Calculated properties

Within PBEsol + non-self-consistent spin-orbit coupling on rescaled r²SCAN geometries, a freestanding [110]-oriented nanowire, 0.95 nm in diameter, of tetragonal tungsten silicide (WSi₂) (space group No. 139) (wire stoichiometry W₈Si₁₆, 24 atoms in the 1D unit cell) (remark: partly reconstructed from the ideal cut) is found to have a density of states at the Fermi level of 0.365 states/(eV atom).

Within HSE06 on r²SCAN geometries, an O atom (bonded to 1 Ga and 2 Zn at 1.84 to 1.95 Å) in a-In–Ga–Zn–O with cation ratio In:Ga:Zn = 1:2:1 (melt-quench model no. 1, without defects) (remark: such values missed their lab check; a learned potential made the glass) is found to have a quadrupole coupling C_Q of ¹⁷O of 5.89 MHz.

Within optB88-vdW//rev-vdW-DF2, the Al(CH₃) adlayer on the Al-terminated Al₃Ta(110) surface (1.4 nm² of surface per periodic cell) (remark: not checked against measurements) is found to have a mean formation energy per adsorbate (0.7 per nm², against Al(s), CH4(g) and H2(g)) of 0.58 eV, a mean formation energy per adsorbate (5.7 per nm², against Al(s), CH4(g) and H2(g)) of 0.13 eV, a mean formation energy per adsorbate (8.6 per nm², against Al(s), CH4(g) and H2(g)) of 0.12 eV, a mean formation energy per adsorbate (9.3 per nm², against Al(s), CH4(g) and H2(g)) of 0.20 eV, a mean formation energy per adsorbate (10.0 per nm², against Al(s), CH4(g) and H2(g)) of 0.30 eV and a mean formation energy per adsorbate (11.5 per nm², against Al(s), CH4(g) and H2(g)) of 0.52 eV.

Within r²SCAN on r²SCAN+rVV10 geometries, a surface Al atom (bonded to 6 Ru and 3 Al, and to Cl of the adsorbate; level with the adsorbate-free surface's top heavy atom; one of 2 alike) beside reacted SiMe2Cl2 (split into C2H6Si (on Ru) and 2 × Cl (on Al and Ru)) on bare RuAl(110) surface (adsorbed at a surface density of 1.00 × 10¹⁴ per cm²) (remark: other products may be lower) is found to have a Bader charge of Al (ground state) of 1.86 e and a Bader charge of Al (with the core hole, counting its charge) of 0.54 e.

Within PBEsol ΔSCF on r²SCAN+rVV10 geometries, a C atom (bonded to 3 H and N; one of 2 alike) of intact adsorbed SiMe3(NMe2) on bare GaAs(110) surface (adsorbed at a surface density of 0.74 × 10¹⁴ per cm²) (remark: not checked against measurements) is found to have a core-level C 1s binding-energy shift (relative to C bonded to 3 H and N in gaseous SiMe3(NMe2)) of -0.61 eV.

Within rev-vdW-DF2//r²SCAN+rVV10, the removal of one surface atom as IrF6(g) on Ir(111) slab, initially bare, with F surface coverage of 11.8 atoms per square nanometre (simulation cell with a 0.76 nm² cross-section parallel to the surface) (remark: not checked against measurements; an upper bound) is found to have a removal energy (at the easiest site found, with any ligands taken from the surface) of 5.57 eV.

Within HSE, a chromium-on-silicon substitution in β-trisilicon tetranitride (charge -1, spin 3/2, about Cs symmetry, nucleus: Si with 4 N at 1.68 to 1.76 Å, 3.0 Å from the atom with the most spin, mean of 2 alike) (remark: the isotropic part lacks core polarization) is found to have a principal ²⁹Si hyperfine value (smallest in size) of -2.20 MHz, a principal ²⁹Si hyperfine value (middle in size) of -2.59 MHz and a principal ²⁹Si hyperfine value (largest in size) of -4.64 MHz.

the reaction MoO(Cp)* → Mo(Cp)* + O* on Mo(110) was studied in rev-vdW-DF2 (remark: this method puts whole depositions too far uphill), where its reaction energy (each species adsorbed separately) equals -0.11 eV.

an O vacancy in amorphous In-Ga-Zn oxide (In:Ga:Zn = 1:1:2) (Fermi level at the conduction band minimum, against ½O2) was studied in HSE06 (relaxed in HSE06) (remark: a learned potential made the glass; not checked against measurements), where its standard deviation over samples of the lowest formation energy plus long-range migration barrier (charge +2) equals 0.19 eV.

Within transition-state theory on rev-vdW-DF2//r²SCAN+rVV10, (cyclopentadienyl)tris(dimethylamido)hafnium adsorbed on amorphous TiO2 with 4.1 OH per nm² (1.46 nm² cell) (remark: not checked against measurements; one patch of a glass that a learned potential made; the adsorbed molecule has a nearly broken bond) is found to have a Arrhenius activation energy of molecular desorption (250 °C) of 1.28 eV, a log10 of the rate constant of molecular desorption in s⁻¹ (150 °C) of 6.8, a log10 of the rate constant of molecular desorption in s⁻¹ (250 °C) of 9.7, a log10 of the rate constant of molecular desorption in s⁻¹ (350 °C) of 11.7 and a log10 of the rate constant of molecular desorption in s⁻¹ (450 °C) of 13.1.

Within r²SCAN-D4//ωB97X-D3(BJ), the gas-phase dissociative ionization e⁻ + MoF3Cl2 → MoF2Cl2 + F⁺ + 2 e⁻ (remark: not checked against measurements) is found to have a thermochemical threshold energy at 0 K of 21.51 eV.

The reaction Hf(MeCp)2Me(OMe) → Hf(MeCp)2(OMe)* + Me* (Hf(MeCp)2Me(OMe) = methoxo(methyl)bis(methylcyclopentadienyl)hafnium) on amorphous MoO3 with 4.1 OH per nm² (a model of molybdenum's native oxide) (1.46 nm² cell) was studied in rev-vdW-DF2//r²SCAN+rVV10 (remark: not checked against measurements; one patch of a glass that a learned potential made), where its reaction energy (from the separated reactants to the adsorbed products) equals -1.85 eV.

the Cl⁻ + MoO₂(OH)⁺ ion-pair channel of gas-phase MoO₂Cl(OH) under electron impact was studied in r²SCAN-D4//ωB97X-D3(BJ) (remark: not checked against measurements), where its thermochemical threshold energy at 0 K equals 9.74 eV.

A Si atom (bonded to 2 O at 1.65 Å, 1 B at 1.97 Å and 1 Ge at 2.44 Å; bonded to the added B; 0.5 Å into the amorphous SiO2 from the interface) at a Si dangling bond (backed by two Si and one Ge, a centre of the Pb family) with B in place of the Si (charge 0; 1.2 Å into the Si0.5Ge0.5 from the interface) in a stack of SiO₂ on Si₀.₅Ge₀.₅(001) biaxially strained to the Si lattice constant was studied in HSE06 ΔSCF (remark: atoms' shifts narrowly missed their lab check; one small model of the interface; the alloy is an ordered stand-in; the frozen core made Si's shifts 12% too large in test molecules), where its core-level Si 2p binding-energy shift (relative to the same atom without the defect) equals -0.05 eV.

the gas-phase ion-pair dissociation e⁻ + Ti(O)H₂ → TiH₂⁺ (rearranged) + O⁻ + e⁻ was studied in CCSD(T)//ωB97X-D3(BJ) (remark: not checked against measurements; some of this molecule's thresholds have a large triples correction), where its thermochemical threshold energy at 0 K equals 13.02 eV.

SiCl₄ adsorbed on Ru(0001)-(2×2)-O with 0.25 ML O in hcp hollows (adsorbed as the whole molecule, 0.99 per square nanometre) was studied in RPA@PBEsol//r²SCAN+rVV10 (remark: not checked against measurements; at best metastable, as a reacted form is lower in r2SCAN+rVV10), where its adsorption energy (negative if bound) equals -0.55 eV.

V_O + 2 F near the amorphous SiO₂/amorphous InGaZnO₄ interface, model 2 (a-SiO₂ side of interface 1, d = 1.7 Å) was studied in r²SCAN (remark: one site in one model; includes a wider rearrangement of the stack; not checked against measurements), where its binding energy (positive if bound) relative to 2 free F atoms (Fermi level at the VBM of amorphous InGaZnO4) equals 9.23 eV and its binding energy (positive if bound) relative to 2 free F atoms (Fermi level at mid-gap of amorphous InGaZnO4) equals 10.74 eV.

The etch step *Hf + *OH + HCl(g) → *Hf-Cl + H2O(g) (HCl turning OH into H2O) on hydroxylated monoclinic HfO2(-111), with 2.3 terminal OH, 2.3 bridging OH and 2.3 H2O per nm² (1.31 nm² cell) was studied in RPBE//r²SCAN+rVV10 (remark: not checked against measurements), where its reaction energy (from the separated reactants to the separated products) equals -0.47 eV, its reaction energy (from the separated reactants to the adsorbed products, before desorption) equals -0.83 eV and its desorption energy of the gaseous product equals 0.36 eV.

a short-circuited TiN(111)/Hf₀.₅Zr₀.₅O₂(001)/TiN(111) capacitor with a polar Pca2_1 film and Ti-terminated electrodes (8 cation planes thick, ordered alloy, rock-salt TiN strained to fit the film, abrupt single-domain model, polarization counted from cubic fluorite, with 1/2 N added for each outermost cation at its top interface, polarized toward the top interface, planes counted from the interface that the polarization points away from) was studied in r²SCAN+rVV10 (remark: not checked against measurements), where its density of states at the Fermi level in cation plane 1 equals 0.23 per eV per cation, its density of states at the Fermi level in cation plane 2 equals 0.014 per eV per cation, its density of states at the Fermi level in cation plane 3 equals 0.0023 per eV per cation, its density of states at the Fermi level in cation plane 4 equals 0.0012 per eV per cation, its density of states at the Fermi level in cation plane 5 equals 0.0074 per eV per cation and its density of states at the Fermi level in cation plane 6 equals 0.094 per eV per cation.

The reaction O-H* + SiH3(NiPr2) → O-SiH3* + HNiPr2 (SiH3(NiPr2) = (diisopropylamino)silane) on methylated amorphous SiO₂ as a model for SiOCH, with 2.8 Si–CH₃ nm⁻² and 1.4 OH nm⁻² (cell footprint 1.45 nm², gas pressure set to 10 Pa) was studied in transition-state theory on optB88-vdW//r²SCAN+rVV10 (remark: r2SCAN+rVV10 missed its lab check on sticking probabilities; one patch of a glass that a learned potential made; the slab may have a lower form), where its Arrhenius activation energy of the reaction from the adsorbed state (250 °C) equals 0.32 eV, its log10 of the rate constant of the reaction from the adsorbed state in s⁻¹ (250 °C) equals 8.7, its log10 of the reverse rate constant in s⁻¹ (250 °C) equals 4.3 and its log10 of the reaction probability per collision (250 °C) equals -1.8.

vacancy-compensated Pb-doped Hf₀.₅Zr₀.₅O₂ (monoclinic, P21/c) with 9.38% Pb on cation sites and 4.69% vacancies on O sites (zero stress, one Zr₁₅Hf₁₄Pb₃O₆₁ special quasirandom structure (SQS)) was studied in GGA-PBEsol (remark: not checked against measurements), where its shortest edge of the pseudocubic cell equals 5.164 Å, its middle edge of the pseudocubic cell equals 5.179 Å and its longest edge of the pseudocubic cell equals 5.332 Å.

An O atom (bonded to 2 In and 2 Ga at 1.90 to 2.34 Å) in a-In–Ga–Zn–O with cation ratio In:Ga:Zn = 4:2:3 (melt-quench model no. 4, without defects) was studied in r²SCAN (remark: such values missed their lab check; a learned potential made the glass), where its quadrupole coupling C_Q of ¹⁷O equals 3.46 MHz and its field-gradient asymmetry η equals 0.34.

A Mo atom (in HMoO3; bonded to 3 O, and to O of the surface) of the adsorbed product of the step O-MoO2Cl* + H2O → O-MoO2(OH)* + HCl (earlier: MoO2Cl2 binds at O-H and loses Cl as HCl) on amorphous InGaZnO₄ bearing 6.9 OH groups per square nanometer (adsorbed at a surface density of 0.86 × 10¹⁴ per cm²) was studied in r²SCAN+rVV10 (remark: one small patch, and a learned potential made the glass; the surface is metastable, as it has a lower form; the product may have lower forms), where its shortest bond length Mo-O equals 1.70 Å, its longest bond length Mo-O equals 1.83 Å, its bond length Mo-O (to the surface) equals 1.83 Å and its height above the adsorbate-free surface's top heavy atom equals 0.0 Å.

Within PBEsol (partly with r²SCAN force constants) + T-matrix and Boltzmann transport, a phosphorus-on-aluminum substitution in sapphire (aluminium oxide) (defects of charge +2 at 1×10²⁰ cm⁻³, no scattering by free electrons or holes, mean over crystal directions) (remark: the same calculation in r2SCAN missed its lab check on dopants that give free carriers; the defect's scattering is probably a little low) is found to have a reduction of the lattice thermal conductivity at 300 K of 10 % and an added thermal resistivity at 300 K of 3.2 m K/kW.

Within r²SCAN, Si_i in amorphous Ta₃₆Si₁₄N₅₀ (relaxed from the largest voids, site-averaged) (remark: a learned potential made the glass) is found to have a Bader charge of Si (at rest) of 1.08 e, a Bader volume of Si (at rest) of 12.4 Å³, a magnetic moment of Si (at rest) of 0.0 μB and a distance from Si to its nearest atom (at rest) of 1.76 Å.

Within CCSD(T)//ωB97X-D3(BJ), gaseous CHCl3 (name: trichloromethane) (remark: not checked against measurements) is found to have an adiabatic electron affinity (the anion is in loosely held pieces) of 0.98 eV and an anion vertical detachment energy (the anion is in loosely held pieces) of 4.14 eV.

An O atom (bonded to 3 Ga at 1.81 to 1.93 Å) in non-crystalline Ga₂O₃ (melt-quench model no. 4, without defects) was studied in r²SCAN with semicore states (remark: such values missed their lab check; a learned potential made the glass), where its quadrupole coupling C_Q of ¹⁷O equals 6.33 MHz.

Within r²SCAN+rVV10//rev-vdW-DF2, Ta(CH3NCH2) adsorbed on N-terminated ε-TaN(10-11) (remark: the same calculation in rev-vdW-DF2 missed its lab check) is found to have a formation energy (against Ta(s), CH4(g), NH3(g) and H2(g)) of 1.34 eV.

Within DFT-LDA, SrTiO₃ (perovskite, 4 f.u. cell, 1 La in place of Sr, 1 Al in place of Ti) (minimum-energy arrangement among those tried, (001) film, biaxial in-plane strain = +2%, P1, pseudocubic coordinates with a ≤ b, monodomain, strain clamped, T = 0 K) (remark: the same calculation in r2SCAN+rVV10 missed its lab check; functionals disagree on how polar it is; for one orientation of the dopants; the cell is polar, so this may be a frozen ferroelectric's response; its symmetry isn't settled; omits the quantum motion that keeps real SrTiO3 non-polar) is found to have a permittivity between fields of ±1 MV/cm (normal to the film) of 50.3, a polarization induced by 1 MV/cm (normal to the film, in the stiffer sense) of 4.25 μC/cm² and an energy density stored at 1 MV/cm (normal to the film, in the stiffer sense) of 2.11 J/cm³.

Within RPBE, a vacancy on the iridium sublattice in orthorhombic iridium monosilicide (IrSi) (space group No. 62) (remark: the same calculation in r2SCAN missed its lab check on diffusion in compounds; the perfect crystal would probably distort at 0 K; a lower path may exist; the crystal distorts easily, so it may depend on the cell) is found to have a migration barrier (along a) of 2.58 eV, a migration barrier (along b) of 2.63 eV and a migration barrier (along c) of 2.74 eV.

the gas-phase reaction CH3NCO → CH3 + NCO was studied in ωB97M(2)//PBE0-D3(BJ) (remark: not checked against measurements), where its reaction enthalpy at 298 K equals 384.4 kJ/mol.

Within ωB97M-V/SMD//B3LYP-D4 with 12 explicit outer waters, Ba(NH₃)(OH)(H₂O)₅⁺ (aq) (capped octahedral, singlet) is found to have a total intrinsic atomic orbital charge on the outer waters of 0.09 e.